| formula | system | functional | remark | result |
|---|---|---|---|---|
| reaction Ir(MeCp)(cod)* → Ir(MeCp)* + cod* on Ir(111) precovered with 5.6 NH per nm² | 1.61 nm² cell, cod: 1,5-cyclooctadiene | harmonic transition-state theory on RPBE//rev-vdW-DF2 | the layer has a lower arrangement that the search missed; the search may have missed a lower arrangement of the layer; the path may rise further; only an estimate, as no saddle converged; may be too fast, as any rise to the separated fragments isn't counted | decadic logarithm of the reactive sticking coefficient at 300 °C in the absence of blocking by the layer -29.7 |
| amorphous HfO2 with 6.7 OH per nm² | recoil ejection of Hf(OH) from the surface, kick along the outward normal to the group Hf(OH) as a whole, which has 6 Hf-O bonds to the surface and whose Hf lies 2.22 Å below the highest atom, 1.19 nm² cell at 0 K, one trajectory after a recoil of 14.71 eV, the departing fragment being the kicked atoms with any ligands that hung on them, less any that have broken away | r2SCAN molecular dynamics | may be off, as the trajectory didn't conserve energy well; a learned potential made the glass | rise of the departing fragment at 146.52 fs 3.51 Å; rise of the departing fragment at 181.93 fs 4.00 Å; rise of the departing fragment at 214.24 fs 4.51 Å; rise of the departing fragment at 248.78 fs 5.02 Å |
| aqueous [MoO2(C3H2O4)(C3H3O4)(H2O)]⁻ | distorted octahedral, singlet, ligand bound by 3 carboxyl O, protonated at carboxyl O; ligand, in any protonation state: malonate | B3LYP-D4/C-PCM with no outer waters | - | r(O–H) for the most positive H 0.970 Å; E_ZPE 398.4 kJ mol⁻¹; number of atoms coordinated to Mo 6 |
| ZrO₂:Tb (Pca2₁, 18.8% cation-site substitution, 4.69% of O sites vacant for charge balance) | stress-free, one quasi-random Zr26Tb6O61 cell | r2SCAN+rVV10 | the polar phase is strongly distorted; a more distorted form of the stress-free polar phase is lower | V/N_cation 34.87 Å3; mean polar displacement of the anions from their fluorite sites 0.185 Å |